We ran SevenNet-0 (machine-learned potential) on rhombohedral K₂O (R3̄m) and found that its E_f is -1.04 eV/atom. In the lab, K2O (anti-fluorite, Fm-3m) shows a formation enthalpy of -86.4 kcal/mol (298 K).
When tetragonal Fe₂Pt₅Zn (I4/mmm) is calculated with LDA (remark: doubtful: it includes the strain energy of another functional's geometry), the E_f is -0.24 eV/atom.
When rhombohedral Cu₃Tl₂SeS (R3m) is calculated with PBEsol, the E_f is -0.16 eV/atom.
When LiZn2ScO4 (I-42m) is calculated with RPA@r2SCAN (remark: doubtful: it includes the strain energy of another functional's geometry), the E_f is -2.38 eV/atom.